Calculations on a free-standing Hf$_{0.5}$Zr$_{0.5}$O$_{2}$ slab (parent phase: monoclinic P21/c, orientation: (110), cation layers: 8) (cations ordered in alternating Hf and Zr planes, 1 HCl per surface, in-plane cell area 38 Å²) with one-shot HSE06 on r2SCAN+rVV10 orbitals and geometries (remark: not checked against measurements) yield a surface energy per unit area (mean of both faces, relative to the crystal and free HCl at 0 K) of 0.5 J m-2, an energy measured from the monoclinic (P21/c) bulk and a reservoir of free HCl at 0 K of 149.1 meV per cation, a polymorph energy of the bulk from which the slab was cut, measured from the monoclinic (P21/c) bulk of 0.1 meV per cation and a ΔE per adsorbed HCl with respect to the clean film (negative when adsorption is favored) of -2.249 eV.